Q: What does MACE-MPA-0 (machine-learned potential) give for a neutral antimony-site vacancy (site 6 of 6) in monoclinic gallium aluminum antimonide GaAl₅Sb₆ (No. 8) (pure-element reservoirs, 36-atom supercell)?
A: The defect formation energy is 3.1 eV.

Task: estimate the PBE result for a neutral germanium-site vacancy (site 10 of 15) in trigonal Ge₁₅Si (No. 156) (48-atom supercell, Si-rich conditions).
Answer: defect formation energy 2.2 eV

Task: estimate the PBE+D3 result for a neutral Al vacancy in K2NaAlF6 (Fm-3m) (40-atom cell, from the pure elements) (remark: doubtful: it includes the strain energy of another functional's geometry).
Answer: defect formation energy 16.9 eV

Q: What does r2SCAN+D3(BJ) give for neutral fluorine at an interstitial site in β-germanium nitride (No. 176) (28-atom supercell, N-rich conditions) (remark: doubtful: it includes the strain energy of another functional's geometry)?
A: The defect formation energy is -0.7 eV.

Task: estimate the PBEsol result for a neutral N vacancy (next to 3 Ga and 1 In) in InGa4N5 (I-4) (30-atom cell, from the pure elements).
Answer: defect formation energy 3.1 eV

Q: What does PBEsol give for a neutral calcium-site vacancy in alpha-calcium hydride (24-atom supercell, Ca-rich conditions) (remark: doubtful: it includes the strain energy of another functional's geometry)?
A: The defect formation energy is 3.9 eV.

Q: What does PET-OMAD-S+D3(BJ) (machine-learned potential) give for a neutral gallium-site vacancy (site 1 of 2) in monoclinic gallium aluminum arsenide Ga₂AlAs₃ (No. 4) (pure-element reservoirs, 24-atom supercell)?
A: The defect formation energy is 3.3 eV.

Q: What does PBEsol give for a neutral oxygen-site vacancy (site 4 of 6) in monoclinic magnesium zinc oxide Mg₃Zn₅O₈ (No. 8) (pure-element reservoirs, 32-atom supercell) (remark: doubtful: it includes the strain energy of another functional's geometry)?
A: The defect formation energy is 4.2 eV.

Task: estimate the r2SCAN+rVV10 result for a neutral Sb vacancy in GeBiSbTe4 (R3m) (28-atom cell, from the pure elements).
Answer: defect formation energy 1.3 eV

Q: What does PBE give for a neutral Si vacancy in pyrite-type SiAs2 (Pa-3) (24-atom cell, As-rich)?
A: The defect formation energy is 1.6 eV.

Q: What does LDA give for a neutral nickel interstitial in cubic cobalt nickel silicide CoNi₃Si₈ (No. 221) (pure-element reservoirs, 24-atom supercell) (remark: doubtful: it includes the strain energy of another functional's geometry)?
A: The defect formation energy is 0.7 eV.

Task: estimate the PET-OMat-S (machine-learned potential) result for a neutral Sc vacancy in ScNi2 (Fd-3m) (24-atom cell, Ni-rich).
Answer: defect formation energy 0.4 eV

Task: estimate the r2SCAN result for a neutral Mn vacancy in rhodochrosite (MnCO3) (R-3c) (40-atom cell, from the pure elements) (remark: doubtful).
Answer: defect formation energy 4.3 eV

Task: estimate the MACE-MPA-0 (machine-learned potential) result for a neutral phosphorus antisite on the gallium site in orthorhombic Ga₂AlPAs₂ (No. 44) (pure-element reservoirs, 30-atom supercell).
Answer: defect formation energy 1.9 eV

Q: What does SCAN give for a neutral Li interstitial in diamond cubic Si (Fd-3m) (32-atom cell, from the pure elements) (remark: doubtful: it includes the strain energy of another functional's geometry)?
A: The defect formation energy is 0.4 eV.

Task: estimate the PBE result for a neutral gallium antisite on the phosphorus site in rhombohedral gallium phosphide (No. 166) (+0.75% biaxial (0001) strain, 28-atom supercell, P-rich conditions).
Answer: defect formation energy 2.4 eV

Q: What does PBEsol give for a neutral gallium antisite on the indium site in trigonal InGaPAs (No. 156) (pure-element reservoirs, 36-atom supercell)?
A: The defect formation energy is -0.5 eV.

Task: estimate the SevenNet-0 (machine-learned potential) result for a neutral N vacancy (next to 3 Al and 1 In) in InAlN2 (P3m1) (under +1.5% of biaxial strain in the (0001) plane (on the ordered crystal's own axes), 36-atom cell, from the pure elements).
Answer: defect formation energy 3.4 eV

Q: What does LDA give for a neutral oxygen-site vacancy (site 3 of 4) in orthorhombic titanium ruthenium iridium oxide TiRu₂IrO₈ (No. 35) (pure-element reservoirs, 24-atom supercell)?
A: The defect formation energy is 4.3 eV.

Q: What does PBEsol give for a neutral tellurium antisite on the antimony site (site 1 of 4) in a sheet of Sb₄S₃SeTe₂ (pure-element reservoirs, 20-atom supercell)?
A: The defect formation energy is 1.2 eV.

Task: estimate the PBE result for a neutral W vacancy in W (Im-3m) (32-atom cell, from the pure elements).
Answer: defect formation energy 3.3 eV
In the lab, W (bcc, Im-3m) shows a vacancy formation energy of 3.95 eV.

Task: estimate the LDA result for a neutral antimony-site vacancy (site 2 of 2) in trigonal GeBi₂Sb₂Te₇ (No. 156) (pure-element reservoirs, 36-atom supercell) (remark: doubtful: it includes the strain energy of another functional's geometry).
Answer: defect formation energy 2.2 eV

Task: estimate the PBEsol result for a neutral Te-on-In antisite (site 1 of 3) in InGaTe2 (Pm) (24-atom cell, from the pure elements) (remark: doubtful).
Answer: defect formation energy 0.8 eV

Q: What does PBEsol give for a neutral Zr vacancy in ZrTiO4 (P2/c) (36-atom cell, from the pure elements) (remark: doubtful)?
A: The defect formation energy is 14.5 eV.

Q: What does PBEsol give for a neutral arsenic antisite on the silver site in hexagonal strontium silver arsenide SrAgAs (No. 194) (pure-element reservoirs, 24-atom supercell)?
A: The defect formation energy is 0.6 eV.

Q: What does PBE give for a neutral oxygen-site vacancy in rutile-type iridium oxide (24-atom supercell, Ir-rich conditions) (remark: doubtful: it includes the strain energy of another functional's geometry)?
A: The defect formation energy is 2.0 eV.

Task: estimate the PBEsol result for a neutral lithium-site vacancy in hexagonal Li-Zn compound LiZn₃ (No. 194) (24-atom supercell, Zn-rich conditions) (remark: doubtful: it includes the strain energy of another functional's geometry).
Answer: defect formation energy 1.2 eV

Q: What does PBE give for a neutral selenium-site vacancy (next to 3 Mg and 1 Zn) in rhombohedral magnesium zinc selenide MgZnSe₂ (No. 160) (pure-element reservoirs, 28-atom supercell) (remark: doubtful: it includes the strain energy of another functional's geometry)?
A: The defect formation energy is 3.3 eV.

Task: estimate the PET-OMAD-S (machine-learned potential) result for a neutral platinum antisite on the tellurium site in rhombohedral Y₂Pt₂SiTe (No. 160) (pure-element reservoirs, 24-atom supercell).
Answer: defect formation energy 2.0 eV

Task: estimate the LDA result for a neutral niobium-site vacancy in hexagonal vanadium niobium nitride V₂NbN₃ (No. 187) (pure-element reservoirs, 24-atom supercell) (remark: doubtful: it includes the strain energy of another functional's geometry).
Answer: defect formation energy 4.4 eV

Q: What does PBE give for a neutral N vacancy (site 1 of 3) in YSc4N5 (Immm) (30-atom cell, from the pure elements)?
A: The defect formation energy is 3.2 eV.

Q: What does r2SCAN give for a neutral silicon-site vacancy in orthorhombic Si₂CN₄ (No. 41) (pure-element reservoirs, 28-atom supercell) (remark: doubtful: it includes the strain energy of another functional's geometry)?
A: The defect formation energy is 12.0 eV.